Task: estimate the harmonic transition-state theory on r2SCAN+rVV10//rev-vdW-DF2 result for *BN(CH3)2 → *N(CH3)2 + *B over Mo(321) (remark: the same calculation in rev-vdW-DF2 missed its lab check on barriers).
Answer: base-10 logarithm of the forward reaction rate constant in s⁻¹ at 200 °C 1.2, base-10 logarithm of the forward reaction rate constant in s⁻¹ at 300 °C 3.4, base-10 logarithm of the forward reaction rate constant in s⁻¹ at 400 °C 4.9 and log10 of the reverse rate coefficient in s⁻¹ per surface site at 300 °C, for unit coverages of the reacting species 2.8

Q: What does harmonic transition-state theory on optB88-vdW//rev-vdW-DF2 give for the reaction Ru(Cp)* → Ru(cyclo[CCHCHCHCH])* + H* on Ru(0001) precovered with 3.9 CN per nm² (surface cell area 1.02 nm²) (remark: the same calculation in rev-vdW-DF2 missed its lab check on clean surfaces' barriers)?
A: The base-10 logarithm of the forward reaction rate constant in s⁻¹ at 200 °C is 2.8, the base-10 logarithm of the forward reaction rate constant in s⁻¹ at 300 °C is 4.6, the base-10 logarithm of the forward reaction rate constant in s⁻¹ at 400 °C is 5.8 and the log10 of the reverse rate coefficient in s⁻¹ per surface site at 300 °C, for unit coverages of the reacting species is 6.6.